Computed values

Crystal, Space group, Functional, Result
Ca2NiB10, Pbam, r2SCAN, calcium electric field gradient (Vzz) 1.13 ×10²¹ V/m²; η of the EFG at Ca 0.52; modulus of the calcium nuclear quadrupole coupling e²Qq/h 1.11 MHz; max. NQR freq. (Ca) 0.232 MHz; nickel electric field gradient (Vzz) 7.24 ×10²¹ V/m²; η of the EFG at Ni 0.18
CuMnCr4S8, F-43m, r²SCAN+SOC, spin contribution to the magnetization 0.75 T
CrAmO6, C2, r²SCAN+rVV10, average electron effective mass 4.60 mₑ
Zr4N5, I4/m, r2SCAN, E_f -1.79 eV atom⁻¹
Ca2LaGa6, P6/mmm, r2SCAN, E_f -0.66 eV atom⁻¹
antiperovskite Co3GaN, -, r2SCAN, Fermi-level DOS projected onto Co 3d orbitals (per eV per Co atom) 0.50; Fermi-level DOS projected onto Ga 4s orbitals (per eV per Ga atom) 0.034; Fermi-level DOS projected onto Ga 4p orbitals (per eV per Ga atom) 0.037; Fermi-level DOS projected onto N 2p orbitals (per eV per N atom) 0.067
LaY3Al2, Pmc21, r2SCAN, CIE L* 78; a* value 1; colour coordinate b* 2; C* (CIELAB color) 3
NaFe2Mo2O8(OH)·H2O, Cm, r²SCAN+U, net spin moment 0.00 μB/atom